Simulation summary

- adsorbed H2S on clean GaP(110), 0.80 intact molecules per nm²: r2SCAN+rVV10 deformation energy of the surface 0.18 eV, deformation energy of the adsorbate 0.03 eV, interaction energy of the deformed adsorbate and surface -1.16 eV, nonlocal dispersion term of the adsorption energy -0.17 eV, zero-point energy change on adsorption 0.06 eV, highest harmonic wavenumber of the adsorbate 2276 cm-1
- alpha-Al2O3 in R-3c, F on O's site next to a vacancy of Al, charge 0, spin 1, about C1 symmetry, nucleus: Al with 6 O at 1.82 to 1.98 Å, 1.93 Å from the atom with the most spin: HSE06 (remark: the isotropic part lacks core polarization) isotropic ²⁷Al hyperfine coupling a -12.3 MHz, axial ²⁷Al hyperfine coupling b (A∥ = a + 2b) 0.65 MHz
- (101)-oriented α-cristobalite SiO2 with a single-silanol surface concentration of 4.9 × 10¹⁴ cm⁻², Si atom (in Cl4HOSi2; bonded to 3 Cl and Si) of the adsorbed product of the step O-Si(SiCl3)Cl2* + H2O → O-Si(SiCl3)Cl(OH)* + HCl (earlier: Si2Cl6 binds at O-H and loses Cl as HCl; SiCl3 = trichlorosilyl), adsorbed at a surface density of 0.61 × 10¹⁴ per cm²: r2SCAN on r2SCAN+rVV10 geometries (remark: the product may have lower forms) Bader charge of Si (ground state) 2.01 e, Bader charge of Si (with the core hole, counting its charge) 1.35 e, adsorbate's gain of Bader electrons with the core hole (which overstates the charge transfer) 0.08
- low-density amorphous InGaZnO4 (4.75 g/cm³), Ga atom (bonded to 4 O; 3.36 Å from the defect) at interstitial H (charge -1; as H on metal; nearest metals Zn at 1.6 Å, In at 2.1 Å, Zn at 2.1 Å, Ga at 3.0 Å and In at 3.2 Å): LAK on r2SCAN geometries (remark: such values missed their lab check; a learned potential made the glass; usually not the lowest form at this charge; the sign means little, as η is near 1) quadrupole coupling C_Q of ⁷¹Ga 23.9 MHz
- the reaction HI* → H* + I* on Sc/Si-terminated ScSi(010) (axes c < a < b): harmonic transition-state theory on r2SCAN+rVV10//rev-vdW-DF2 (remark: the same calculation in rev-vdW-DF2 missed its lab check on barriers; the saddle is mainly another motion than the bond's breaking) log10 of the forward rate constant in s⁻¹ (200 °C) 11.7, log10 of the forward rate constant in s⁻¹ (300 °C) 11.9, log10 of the forward rate constant in s⁻¹ (400 °C) 12.1, log10 of the reaction probability per collision from the gas (300 °C) 0.0
- a-In-Ga-O (cation ratio In:Ga = 3:1), O atom (bonded to 4 In; 3.74 Å from the defect) at an O vacancy holding two H (charge 0; as two H on metals; the missing O was bonded to 3 In; nearest metals In at 1.9 Å, In at 2.1 Å, In at 2.1 Å, In at 3.7 Å and In at 3.7 Å): r²SCAN (remark: such values missed their lab check; a learned potential made the glass) quadrupole coupling C_Q of ¹⁷O -1.71 MHz, field-gradient asymmetry η 0.74
- amorphous SiO2 with a monoclinic HfO2(001) overlayer, O atom (bonded to 1 H at 0.96 Å and 1 Si at 1.64 Å with an angle of 112°; bonded to the added H; 2.0 Å into the amorphous SiO2 from the interface) at interstitial H (charge +1; 2.2 Å into the amorphous SiO2 from the interface) in a stack: HSE06 (remark: one small model of the interface; includes a wider rearrangement of the stack) intrinsic-atomic-orbital (IAO) charge of O (ground state) -0.85 e
- the reactant complex of the gas-phase insertion Al(CH3)2Cl + SiF2 → Al(SiF2CH3)(CH3)Cl, singlet: r2SCAN-D4//ωB97X-D3(BJ) (remark: not checked against measurements) enthalpy at 298 K relative to the separated reactants -85.0 kJ/mol
- Si(001)-(2×1):H with one Sn atom in the nearest like top-layer position not directly bonded to the reaction site, which is itself not part of the H coverage, reaction Ge2H6(g) → GeH3* + GeH3* (dissociative adsorption) at the two atoms of one dimer (bare Si and bare Si), 2.36 nm² surface cell: r2SCAN+rVV10 zero-point correction to the adsorption energy before reaction 0.01 eV, zero-point correction to the reaction energy (from the separated reactants to the product) 0.03 eV
- amorphous HfO2 with 6.7 OH per nm², bis(ethylcyclopentadienyl)ruthenium adsorbed, 1.19 nm² cell: transition-state theory on rev-vdW-DF2//r2SCAN+rVV10 (remark: not checked against measurements; crowded by its periodic images; one patch of a glass that a learned potential made) Arrhenius activation energy of molecular desorption (250 °C) 1.05 eV, log10 of the rate constant of molecular desorption in s⁻¹ (150 °C) 5.0, log10 of the rate constant of molecular desorption in s⁻¹ (250 °C) 7.5, log10 of the rate constant of molecular desorption in s⁻¹ (350 °C) 9.1, log10 of the rate constant of molecular desorption in s⁻¹ (450 °C) 10.2
- metal–ligand bond cleavage on Ir(111) (Ir(cyclo[C(CHCH3)CHCHCHCH])(chd)* → Ir(chd)* + cyclo[C(CHCH3)CHCHCHCH]*), chd: 1,3-cyclohexadiene: rev-vdW-DF2 (remark: this method puts whole depositions too far uphill) reaction energy (each species adsorbed separately) -0.46 eV
- w-Al0.75Sc0.25N:La with La at 16.7% of cation sites, (0001)-oriented film at -2% biaxial strain, single Al28Sc12La8N48 special quasirandom structure: r²SCAN (remark: not checked against measurements) longitudinal sound speed along c at open circuit 7.85 km/s
- the gas-phase reaction SiH2Br2 → SiHBr2 + H: a collision-limit estimate on r2SCAN-D4//PBE0-D3(BJ) (remark: not checked against measurements) log10 of an upper bound on the high-pressure rate constant in s⁻¹ (200 °C) -21.9, log10 of an upper bound on the high-pressure rate constant in s⁻¹ (300 °C) -15.1, log10 of an upper bound on the high-pressure rate constant in s⁻¹ (400 °C) -10.3
- Br atom elimination from CFBr3 upon gas-phase electron capture to leave the CFBr2⁻ anion: r2SCAN-D4//ωB97X-D3(BJ) (remark: not checked against measurements) thermochemical threshold energy at 0 K 0.09 eV
- gas-phase reaction SiH3(OSiH3) → SiH3 + OSiH3: PBE0-D3(BJ) Si-O distance to the leaving ligand in the reactant 1.635 Å, total Wiberg-Mayer bond order to the leaving ligand 0.78, relaxed force constant of the bond that breaks 467 N/m, Bader charge on the leaving ligand in the reactant -0.84 e, electronic dissociation energy to unrelaxed fragments 526 kJ/mol
- Cu(111) (clean surface), reaction [C4H9S]* + Ru(dmbd)(CO)3 → [C4H9S]Ru(dmbd)(CO)2* + CO (Ru(dmbd)(CO)3 = tricarbonyl(2,3-dimethylbutadiene)ruthenium) at a full inhibitor layer of butanethiol (bound by BuSH → C4H9S* + ½ H2; 6.1 per nm²), less one molecule per cell,, 1.48 nm² supercell: rev-vdW-DF2//r2SCAN+rVV10 (remark: not checked against measurements; a spectator ligand has slipped on or left its metal) reaction energy (from the separated reactants to the adsorbed products) 2.92 eV, reaction energy (from the separated reactants to the separated products) 2.67 eV
- reaction Ru(chd)(CO)3* → Ru(CO)3* + chd* on Ru(0001) precovered with 7.5 NH per nm², 1.59 nm² cell, chd: 1,3-cyclohexadiene: optB88-vdW//rev-vdW-DF2 (remark: the same calculation in rev-vdW-DF2 missed its lab check on clean surfaces' barriers; only an estimate, as no saddle converged) activation barrier from the adsorbed reactant 1.67 eV, energy of the transition state relative to the gas-phase reactant -1.01 eV
- loss of H⁻ from HOCH2CH2OH on gas-phase electron attachment to leave neutral HOCHCH2OH, parent molecule: ethylene glycol: PBE0-D3(BJ)//ωB97X-D3(BJ) (remark: not checked against measurements) thermochemical threshold energy at 0 K 3.21 eV
- amorphous In-Zn oxide (In:Zn = 2:1), O atom (bonded to 4 In; 3.27 Å from the defect) at interstitial H (charge +1; as a hydroxyl; nearest metals Zn at 2.7 Å, In at 2.7 Å, In at 2.9 Å, Zn at 3.0 Å and In at 3.2 Å): LAK on r2SCAN geometries (remark: such values missed their lab check; a learned potential made the glass) quadrupole coupling C_Q of ¹⁷O 0.93 MHz
- the aqueous cleavage of the Si-O bond of Si(OSi(OH)3)2F-OSi(OH)3 (a cluster model of SiO2) by HF2⁻, 3 further explicit waters, etchant at 1 mol/L, associative path: LC-ωPBE-D3(BJ)/SMD//B3LYP-D4 (remark: this method missed its lab check) Gibbs energy barrier at 25 °C (largest rise from the reactants or any minimum reached first) 52.1 kJ/mol, log10 of the Eyring rate per bond in s⁻¹ (25 °C, 1 mol/L of etchant) 3.7
- isolated Sc⁰–Mo⁰ atom pair, lowest-energy state found, μ > 0 for Mo(δ+) polarity: scalar-relativistic r2SCAN dipole moment (2 Å apart) -1.88 D
- AlN (wurtzite), Ga content 8.33% and Y content 8.33% of cation sites, unstressed, disorder represented by a single Al40Ga4Y4N48 quasirandom cell: HSE06 (remark: the same calculation in r2SCAN+rVV10 missed its lab check) optical permittivity perpendicular to c 4.45, optical permittivity along c 4.58
- a-In-Ga-O (cation ratio In:Ga = 1:1), Ga atom (bonded to 4 O; to 5 O without the defect; 2.51 Å from the defect) at an O vacancy (charge 0; the missing O was bonded to 3 Ga; nearest metals Ga at 1.5 Å, Ga at 1.7 Å, Ga at 2.5 Å, In at 3.0 Å and Ga at 3.3 Å): HSE06 on r2SCAN geometries (remark: such values missed their lab check; a learned potential made the glass) quadrupole coupling C_Q of ⁷¹Ga 28.2 MHz
- SiF3–OSi(OH)F2 + H2O (aqueous Si–O cleavage, SiO2 cluster model), extra explicit H2O: 3, medium: pure water, mechanism: associative: B3LYP-D4/C-PCM (remark: this method missed its lab check) Gibbs energy rise at 25 °C (between the two points that set ωB97M-V's barrier) 33.2 kJ/mol